Computed values

r2SCAN gives BaAl2Po4 (I422) a formation enthalpy of -0.8 eV atom⁻¹. PBEsol gives GaAuO3 (Cmmm) (remark: doubtful) a me* of 1.66 m0. r2SCAN gives BaAg2TiF8 (P2/m) a formation enthalpy of -3.0 eV atom⁻¹. HSE06 predicts that Sr2PdGa3 (Pmm2) has a density of states within about 0.2 eV of the Fermi energy of 0.471 states/eV per atom. PBEsol gives FrLiHgS2 (I-4m2) (+2.25% [110]/[001] shear strain) a strain energy per atom of 0.606 meV per atom and a shear stress τ of 0.342 GPa. PET-OMAD-S (machine-learned potential) predicts that MgHg2Se3 (Cmc2_1) has an isotropic shear modulus μ (Hill approximation) of 12.15 GPa, a modulus of elasticity (Hill average) of 33.62 GPa, a polycrystalline Poisson's ratio ν (Hill average) of 0.384, a longitudinal sound velocity vl (polycrystalline) of 3.127 km/s, a vt (polycrystal) of 1.358 km/s and a Debye temperature from elastic wave velocities of 150.7 K. r2SCAN-L gives Au2InScSe3S (P1) (remark: doubtful: it includes the strain energy of another functional's geometry) a formation enthalpy of -0.7 eV atom⁻¹. PBEsol gives TaCu (P-6m2) a wavenumber of the lowest-lying optical phonon at the Brillouin zone centre (negative if imaginary) of 113.7 cm^-1. PET-OMat-S (machine-learned potential) predicts that In4AlP5 (I-4) has an isotropic shear modulus μ (Hill approximation) of 34.50 GPa, a modulus of elasticity (Hill average) of 87.58 GPa, an elastic stiffness constant C11 of 101.8 GPa, an elastic stiffness constant C12 of 39.99 GPa, an elastic stiffness constant C13 of 48.11 GPa and an elastic stiffness constant C33 of 93.66 GPa. PET-OMAD-S+D3(BJ) (machine-learned potential) gives Ga3TeSe2 (Cm) (biaxially strained by +1% in the (001) plane) (remark: without LO-TO splitting) an ω_max(Γ) of 296 cm^-1. r2SCAN predicts that Ba3LaO4 (C2/m) (-3% biaxial strain in the (001) plane) has a calculated energy band gap of 0.0 eV. r2SCAN+rVV10 predicts that BaIr2Cu (R3m) has a calculated energy band gap of 0.0 eV. PBEsol predicts that BeAl2Te2Se2 (P1) has a B0 of 43 GPa. TM gives MgAl2B6 (P6/mmm) a density of states within about 0.2 eV of the Fermi energy of 0.091 states/eV per atom. GW (G0W0@PBEsol) predicts that CsRbLi2Hg2S4 (Cmm2) has a calculated energy band gap of 3.8 eV. MACE-MPA-0 (machine-learned potential) gives Sc6TaO12 (R-3) an isotropic shear modulus μ (Hill approximation) of 70.12 GPa, a modulus of elasticity (Hill average) of 183.5 GPa, an elastic stiffness constant C11 of 246.6 GPa, an elastic stiffness constant C12 of 116.5 GPa, an elastic stiffness constant C13 of 109.9 GPa and an elastic stiffness constant C33 of 274.6 GPa. HISS gives SrAgZnGa (R3m) (lattice fixed to that of SrPdZnGa) a density of states within about 0.2 eV of the Fermi energy of 0.403 states/eV per atom and a mean Fermi velocity ⟨vF⟩ of 6.791 10⁵ m/s. HSE06 predicts that Ti2PdAgAl2 (P-6m2) has a calculated energy band gap of 0.0 eV. GFN1-xTB (tight binding) gives Al6PAs4Sb (Pmm2) (remark: without LO-TO splitting) an ω_max(Γ) of 409 cm^-1. B1WC gives AlPS4 (I-4) (+1.5% biaxial strain in the (001) plane, other dimensions held) a calculated energy band gap of 3.6 eV. GW (G0W0@HSE06) predicts that NaH3N3C3O3Cl (R3m) (biaxially strained by -0.75% in the (0001) plane) has a calculated minimum direct band gap of 9.005 eV. MGGAC gives AgBiF4 (I4_1/amd) a me* of 1.17 m0. WC gives Ti4Co3Cu (Pmmm) (+4.5% [100]/[010] shear strain) a density of states within about 0.2 eV of the Fermi energy of 1.063 states/eV per atom and a spin polarisation of the electronic states near the Fermi level of 21.89 %. PBEsol gives MAX-phase Ta2GaC (+1.2% [1-100] uniaxial strain) (remark: without LO-TO splitting) an ω_max(Γ) of 688 cm^-1.